## initially bare Si(100), with buckled dimers (p(2×2)), then modified (added F: 3.4 per nm²), recoil ejection of SiF from the surface, kick along the outward normal to the group SiF as a whole, which has 3 Si-Si bonds to the surface and whose Si lies 1.52 Å below the highest atom, 1.18 nm² cell at 0 K
HSE06 on r²SCAN geometries results
remark: the same calculation in r2SCAN missed its lab check on differences between elements' cohesive energies
frozen-fragment dissociation energy for loss of neutral SiF: 6.28 eV